First-principles data

Calculations on KGeI3 [Pm-3m] with DFT (r2SCAN) yield a volume of 40.6 A^3/atom.
With PET-OMAD-S (machine-learned potential), we obtain for ordered Ge₀.₅Si₀.₅O₂ [P2₁/c] (uniaxial strain ε = +0.75% along [001]) a volume of 8.6 A^3/atom.